{"compound": "aqueous Si(OH)₂F-OSiH₃ + HF reaction (Si–O cleavage, SiO₂ cluster model)", "system": "1 explicit waters beyond the reactants, c(etchant) = 1 mol/L, associative", "method": "PBE0-D3(BJ)/SMD//B3LYP-D4", "remark": "this method missed its lab check; in ωB97M-V/SMD it lies below a neighboring minimum, so is no barrier from that side", "G_rel of the 3rd TS (Si-O bond-breaking step, T = 25 °C, zero at isolated reactants) [kJ/mol]": 38.3}
{"compound": "HF₂⁻-mediated W–O bond scission in the WO₃ model cluster WO₂(OH)-OWO₂OH in water", "system": "1 M etchant, 2 more waters treated explicitly, bond from the metal to the incoming group forms first", "method": "PBE0-D3(BJ)/SMD//B3LYP-D4", "remark": "this method missed its lab check; no saddle was found, so a constrained structure stands in for it; includes the metal's uptake of water; the metal may hold too few waters; forms with a further bridge, which can be much lower, were left out", "G_rel of the 3rd TS (W-O bond-breaking step, T = 25 °C, zero at isolated reactants) [kJ/mol]": -39.3}